compound & space group & system & functional & remark & softest optical mode frequency at q = 0 (negative if unstable) [1/cm] \\
\hline
Al$_{4}$P$_{2}$AsSb & #8 & - & GFN1-xTB (tight binding) & - & 14.79 \\
Al$_{4}$C$_{2}$Ge & #160 & - & PET-MAD-S 1.6 (machine-learned potential) & - & 65.05 \\
GeSb$_{2}$P$_{2}$I$_{2}$ & #160 & - & PET-MAD-S 1.6 (machine-learned potential) & - & -41.80 \\
tausonite (SrTiO$_{3}$) & - & ε_[111] = -1.6%, uniaxial & GGA-PBEsol & doubtful & -57.97 \\